Simulation summary

Q: What does GGA-PBEsol give for the B1 tantalum(IV) carbide (110) surface (6.3 Å slab)?
A: The mean nearest-neighbor separation is 2.127 angstrom, the z_max − z_min of the slab's atomic positions is 4.726 angstrom and the shortest interatomic distance is 2.085 angstrom.

Q: What does r²SCAN+D3(BJ) give for a sheet of Sb3GaSe4Te2 (space group Cm) (2 layers)?
A: The mean nearest-neighbor separation is 2.733 angstrom, the thickness between the outermost atoms is 16.50 angstrom and the mean interlayer spacing ⟨d⟩ is 9.737 angstrom.

Q: What does GGA-PBE give for the (10-10) surface of wurtzite ZnO (space group P63mc) (8.5 Å film)?
A: The mean nearest-neighbor separation is 1.929 angstrom, the z_max − z_min of the slab's atomic positions is 6.645 angstrom and the shortest interatomic distance is 1.871 angstrom.

Task: estimate the GGA-PBEsol result for the monoclinic Cu3Al2 (001) surface (space group C2/m, no. 12) (12.7 Å slab).
Answer: mean nearest-neighbor separation 2.482 angstrom, z_max − z_min of the slab's atomic positions 11.34 angstrom and shortest interatomic distance 2.425 angstrom

Task: estimate the PBE+D3(BJ) result for a two-dimensional crystal of monoclinic HfTaSe4 (space group P2/m, no. 10) (4-layer).
Answer: mean nearest-neighbor separation 2.614 angstrom, thickness between the outermost atoms 21.58 angstrom and mean interlayer spacing ⟨d⟩ 6.098 angstrom

Q: What does GGA-PBEsol give for the orthorhombic PtPdZn2 (110) surface (space group Pmmm, no. 47) (4.4 Å slab)?
A: The mean nearest-neighbor separation is 2.598 angstrom, the z_max − z_min of the slab's atomic positions is 2.485 angstrom and the shortest interatomic distance is 2.594 angstrom.

Task: estimate the GGA-PBE result for the monoclinic zirconium oxide (010) surface (5.2 Å slab).
Answer: mean nearest-neighbor separation 1.974 angstrom, z_max − z_min of the slab's atomic positions 4.146 angstrom and shortest interatomic distance 1.928 angstrom

Q: What does GGA-PBE give for the orthorhombic TiW2 (100) surface (space group Fmmm, no. 69) (6.3 Å slab)?
A: The mean nearest-neighbor separation is 2.627 angstrom, the z_max − z_min of the slab's atomic positions is 4.855 angstrom and the shortest interatomic distance is 2.599 angstrom.

Task: estimate the GGA-PBE result for the tetragonal CoNiAl2 (110) surface (space group P4/mmm, no. 123) (6.1 Å slab).
Answer: mean nearest-neighbor separation 2.446 angstrom, z_max − z_min of the slab's atomic positions 4.266 angstrom and shortest interatomic distance 2.398 angstrom

Task: estimate the GGA-PBEsol result for a film, in (001) orientation, of muriate of potash (KCl) (roughly 12 Å in thickness, outermost K sites occupied by Tl).
Answer: mean nearest-neighbor separation 3.042 angstrom, thickness between the outermost atoms 9.373 angstrom and distance from a substituted site to the nearest host atom in the film 3.086 angstrom

Q: What does PBE+D3(BJ) give for a two-dimensional crystal of orthorhombic antimony(III) selenide (Sb2Se3) (space group Pnma, no. 62) (1L nanosheet)?
A: The mean nearest-neighbor separation is 2.714 angstrom, the thickness between the outermost atoms is 6.218 angstrom, the length of lattice vector a is 3.993 angstrom and the length of lattice vector b is 9.772 angstrom.

Q: What does GGA-PBE give for the (001) surface of rock-salt CsCl (space group Fm-3m) (3.5 Å film)?
A: The mean nearest-neighbor separation is 3.530 angstrom, the z_max − z_min of the slab's atomic positions is 0.000 angstrom and the shortest interatomic distance is 3.530 angstrom.

Q: What does GGA-PBEsol give for the trigonal Ge3C (11-20) surface (space group P3m1, no. 156) (7.2 Å slab)?
A: The mean nearest-neighbor separation is 2.080 angstrom, the z_max − z_min of the slab's atomic positions is 6.900 angstrom and the shortest interatomic distance is 1.909 angstrom.

Task: estimate the PBE+D3(BJ) result for a two-dimensional crystal of monoclinic ordered InTe0.25Se0.5S0.25 (space group Pm, no. 6) (1L nanosheet).
Answer: mean nearest-neighbor separation 2.643 angstrom, thickness between the outermost atoms 5.625 angstrom, length of lattice vector a 4.066 angstrom and length of lattice vector b 7.002 angstrom

Task: estimate the r²SCAN result for the orthorhombic Ag2PdO2 (010) surface (space group Immm, no. 71) (9.1 Å slab).
Answer: mean nearest-neighbor separation 2.140 angstrom, z_max − z_min of the slab's atomic positions 6.835 angstrom and shortest interatomic distance 2.037 angstrom

Task: estimate the GGA-PBEsol result for the orthorhombic PtPdGeSi (100) surface (space group Pmn2_1, no. 31) (7.1 Å slab).
Answer: mean nearest-neighbor separation 2.405 angstrom, z_max − z_min of the slab's atomic positions 5.489 angstrom and shortest interatomic distance 2.337 angstrom

Task: estimate the GGA-PBEsol result for the tetragonal CeNi2Ge2 (100) surface (space group I4/mmm, no. 139) (4.1 Å slab).
Answer: mean nearest-neighbor separation 2.381 angstrom, z_max − z_min of the slab's atomic positions 2.662 angstrom and shortest interatomic distance 2.324 angstrom

Q: What does GGA-PBE give for the (100) surface of WMoSi4 (space group C2/m) (7.9 Å film)?
A: The mean nearest-neighbor separation is 2.551 angstrom, the z_max − z_min of the slab's atomic positions is 6.354 angstrom and the shortest interatomic distance is 2.541 angstrom.

Q: What does PBE+D3(BJ) give for a two-dimensional crystal of orthorhombic antimony(III) sulfide (Sb2S3) (space group Pnma, no. 62) (2-layer)?
A: The mean nearest-neighbor separation is 2.529 angstrom, the thickness between the outermost atoms is 10.46 angstrom and the mean interlayer spacing ⟨d⟩ is 5.633 angstrom.

Task: estimate the GGA-PBEsol result for the monoclinic ScCu3In2O6 (010) surface (space group C2/m, no. 12) (9.8 Å slab).
Answer: mean nearest-neighbor separation 1.889 angstrom, z_max − z_min of the slab's atomic positions 8.100 angstrom and shortest interatomic distance 1.802 angstrom

Task: estimate the GGA-PBE result for a sheet of ZrTaSnSe4S2.
Answer: mean nearest-neighbor separation 2.583 angstrom, thickness between the outermost atoms 3.371 angstrom, length of lattice vector a 3.683 angstrom, length of lattice vector b 19.60 angstrom, average distance from S to its 3 nearest neighbors 2.562 angstrom and average distance from Se to its 3 nearest neighbors 2.699 angstrom

Q: What does GGA-PBEsol give for the (100) surface of Hf2CSi (space group Pmn21) (4.8 Å film)?
A: The mean nearest-neighbor separation is 2.239 angstrom, the z_max − z_min of the slab's atomic positions is 3.186 angstrom and the shortest interatomic distance is 2.034 angstrom.

Task: estimate the GGA-PBEsol result for the CsCl-type AgSc (110) surface (9.6 Å slab).
Answer: mean nearest-neighbor separation 2.829 angstrom, z_max − z_min of the slab's atomic positions 7.230 angstrom and shortest interatomic distance 2.809 angstrom

Q: What does GGA-PBE give for the cubic AuCdSb (110) surface (space group F-43m, no. 216) (4.7 Å slab)?
A: The mean nearest-neighbor separation is 2.771 angstrom, the z_max − z_min of the slab's atomic positions is 2.587 angstrom and the shortest interatomic distance is 2.748 angstrom.